[r2SCAN+U] MnLi2O2 (space group Ibca, orthorhombic): formation energy = -2.0 eV per atom
[r²SCAN] Pt2Ni4W3 (space group P2_1/m, monoclinic): formation energy = -0.1 eV per atom
[r²SCAN] Be2Zn23S24 (space group P1, triclinic): formation energy = -0.9 eV per atom
[r²SCAN] BiO2 (space group C2/c, monoclinic): formation energy = -1.1 eV per atom
[r2SCANh] CuBSeS (space group Cc, monoclinic): formation energy = -0.3 eV per atom
[r²SCAN] DyBO3 (space group C2/c, monoclinic): formation energy = -3.4 eV per atom
[r²SCAN] Sn2SrLi2Te4 (space group R-3m, rhombohedral): formation energy = -0.9 eV per atom
[r2SCAN+D4] V4O9 (space group C2/m): formation energy = -2.6 eV per atom
[r²SCAN] TaAs (space group I4_1md, tetragonal): formation energy = -0.6 eV per atom
[r2SCAN+U] ZnNi9O10 (space group P-1): formation energy = -1.3 eV per atom
[GGA-PBEsol] Sc15Rb7S18 (space group R-3, rhombohedral): formation energy = -1.7 eV per atom
[r²SCAN] AgLiCl2 (space group R-3m, rhombohedral): formation energy = -1.3 eV per atom
[r²SCAN] BiNb3O9 (space group P21/m): formation energy = -2.6 eV per atom
[r²SCAN] Pb2Ni3S2 (space group R-3m, rhombohedral): formation energy = -0.4 eV per atom
[DFT-LDA] ZrHf2Si2Se (space group Pmmn, orthorhombic): formation energy = -1.1 eV per atom
[r²SCAN] CaKSCl (space group Pnma, orthorhombic): formation energy = -2.2 eV per atom
[r2SCAN+U] NiMgSiO4 (space group Imma, orthorhombic): formation energy = -2.6 eV per atom
[r²SCAN] CdSnO4H2 (space group C2/m, monoclinic): formation energy = -1.4 eV per atom
[GGA-PBEsol] Re4Zn3Si5O6N10 (space group R3m, rhombohedral): formation energy = -1.1 eV per atom
[r²SCAN] Mn5Ga3 (space group Cmmm): formation energy = -0.2 eV per atom
[r2SCAN+rVV10] Ba5SiB2N6 (space group Imm2, orthorhombic): formation energy = -1.1 eV per atom
[r²SCAN] ZnLiC (space group P-3m1, trigonal): formation energy = -0.1 eV per atom
[r2SCAN+U] Sc3IrV4O16 (space group C2/m): formation energy = -2.7 eV per atom
[r²SCAN] InPt (space group C2/m, monoclinic): formation energy = -0.6 eV per atom
[r2SCAN+rVV10] CdTe (space group I-43d, cubic): formation energy = -0.4 eV per atom [observed: CdTe (F-43m): formation enthalpy = -102 kJ/mol, or -0.529 eV/atom (298 K)]
[r²SCAN] IrSe2 (space group P-3m1, trigonal): formation energy = -0.3 eV per atom
[r²SCAN] Au2Ti3C2 (space group R-3m, rhombohedral): formation energy = -0.8 eV per atom
[r2SCAN+rVV10] RhEr2Si3 (space group P6_3/mmc, hexagonal): formation energy = -1.0 eV per atom
[r²SCAN] OsCuO4 (space group I4_1md, tetragonal): formation energy = -0.9 eV per atom
[r2SCAN+rVV10] La4SnO4Cl2 (space group I4/mmm): formation energy = -3.2 eV per atom
[r2SCAN+rVV10] Os2AsP3 (space group Pm): formation energy = -0.5 eV per atom
[r²SCAN] HfScLi2N3 (space group R3m, rhombohedral): formation energy = -1.6 eV per atom